Simulation summary

clean Ru(0001) vs. amorphous Al2O3 with 7.2 OH/nm², initial uptake of dicarbonyl(cyclopentadienyl)(ethyl)ruthenium with no inhibitor, precursor partial pressure 10 Pa
functional: transition-state theory on rev-vdW-DF2//r²SCAN+rVV10 (no better than guessing on published processes)
remark: this method missed its lab check on sticking probabilities; first steps on ideal surfaces, not a film's selectivity; one patch of a glass that a learned potential made; the slab has a lower form; this approach missed its lab check on selectivity; uptake on Al2O3 may be too high; uptake on Ru(0001) may be too high
log10 of the uptake selectivity for Ru(0001) over Al2O3 (ratio of rates) at 150 °C: 11.6
log10 of the uptake selectivity for Ru(0001) over Al2O3 (ratio of rates) at 250 °C: 10.5
log10 of the uptake selectivity for Ru(0001) over Al2O3 (ratio of rates) at 350 °C: 9.8